Simulation summary

| crystal | space group | functional | result |
|---|---|---|---|
| ordered Ba0.5Sr0.5BrF | P4mm, No. 99 | r²SCAN | d_NN(Sr–F) 2.54 Å; d_NN(Ba–F) 2.65 Å; d_NN(Br–F) 3.31 Å; d_NN(Ba–Br) 3.34 Å |
| Ti3RuRh2 | P4/mmm | r²SCAN | d_NN(Ti–Rh) 2.66 Å; d_NN(Ti–Ru) 2.66 Å |
| KPd2(PO4)3 | R-3 | r²SCAN | d_NN(P–O) 1.53 Å; d_NN(Pd–O) 1.97 Å; d_NN(K–O) 2.60 Å |
| LaPdZn3 | P6_3/mmc, No. 194 | r²SCAN | d_NN(Pd–Zn) 2.54 Å; d_NN(La–Zn) 3.17 Å |
| BaHf4Te8 | R-3m, No. 166 | r2SCAN+rVV10 | d_NN(Hf–Te) 2.85 Å; d_NN(Ba–Te) 3.37 Å |
| SrPtAs2 | P2/m | r²SCAN | d_NN(Pt–As) 2.50 Å; d_NN(Sr–As) 3.09 Å |
| Ba2SiSe4 | Ama2, No. 40 | r2SCAN+rVV10 | d_NN(Si–Se) 2.28 Å; d_NN(Ba–Se) 3.11 Å |
| Hf2Nb4In3C3 | C2/c, No. 15 | r²SCAN | d_NN(Nb–C) 2.19 Å; d_NN(Hf–C) 2.26 Å; d_NN(Hf–In) 3.05 Å |
| NbWMo2 | Immm, No. 71 | r²SCAN | d_NN(W–Mo) 2.74 Å; d_NN(Nb–W) 2.77 Å |
| Tl3Cu2Cl4F2 | I4/mmm | r²SCAN | d_NN(Cu–F) 2.05 Å; d_NN(Cu–Cl) 2.37 Å; d_NN(Tl–F) 2.53 Å; d_NN(Tl–Cl) 3.25 Å |
| K3LaPu2Se6 | C2/m, No. 12 | r2SCAN+rVV10 | d_NN(Pu–Se) 2.95 Å; d_NN(La–Se) 3.01 Å; d_NN(K–Se) 3.27 Å |
| W4MoO12 | P1, No. 1 | r2SCAN+U | d_NN(W–O) 1.79 Å; d_NN(Mo–O) 2.11 Å |
| C16H12FIO3S | P-1 | r2SCAN+rVV10 | d_NN(C–H) 1.08 Å; d_NN(C–F) 1.34 Å; d_NN(C–O) 1.36 Å; smallest carbon–carbon separation d_min 1.37 Å; d_NN(O–S) 1.44 Å; d_NN(C–I) 2.11 Å |
| C8H14K2O12 | P2_1/c, No. 14 | r2SCAN+rVV10 | d_NN(H–O) 0.97 Å; d_NN(H–C) 1.09 Å; d_NN(C–O) 1.23 Å; d_NN(K–O) 2.70 Å |
| CrMn3Ga2C2 | P3m1, No. 156 | r²SCAN | d_NN(Cr–C) 1.98 Å; d_NN(Mn–C) 1.98 Å; d_NN(Cr–Ga) 2.65 Å; d_NN(Mn–Ga) 2.65 Å |
| La2NiGe2 | C2/m, No. 12 | r²SCAN | d_NN(Ni–Ge) 2.45 Å; d_NN(La–Ni) 2.98 Å; d_NN(La–Ge) 3.02 Å |
| spessartine (Mn3Al2Si3O12) | - | r2SCAN+U | d_NN(Si–O) 1.64 Å; d_NN(Al–O) 1.90 Å; d_NN(Mn–O) 2.25 Å |
| C3H5N7O5 | P21 | r2SCAN+rVV10 | d_NN(H–N) 1.03 Å; d_NN(C–H) 1.08 Å; d_NN(C–O) 1.22 Å; d_NN(O–N) 1.22 Å; d_NN(C–N) 1.31 Å |
| Pd4AgTe | P2_1/m, No. 11 | r²SCAN | d_NN(Pd–Te) 2.59 Å; d_NN(Pd–Ag) 2.82 Å |
| PrIrGe2 | Immm | r²SCAN | d_NN(Ir–Ge) 2.48 Å; smallest germanium–germanium separation d_min 2.52 Å; d_NN(Pr–Ge) 3.02 Å; d_NN(Pr–Ir) 3.25 Å |
| Rb6OSI2 | Fm-3m | r2SCAN+rVV10 | d_NN(Rb–O) 2.72 Å; d_NN(Rb–S) 3.12 Å; d_NN(Rb–I) 4.14 Å |
| La3OsO8 | P-1 | r²SCAN | d_NN(Os–O) 1.79 Å; d_NN(La–O) 2.34 Å |
| Ca2LaCu2GaO7 | P1, No. 1 | r²SCAN | d_NN(Ga–O) 1.79 Å; d_NN(Cu–O) 1.92 Å; d_NN(Ca–O) 2.29 Å; d_NN(La–O) 2.41 Å |
| C2H12ClNNa2O8P2 | P21/m | r2SCAN+rVV10 | d_NN(Na–O) 2.33 Å |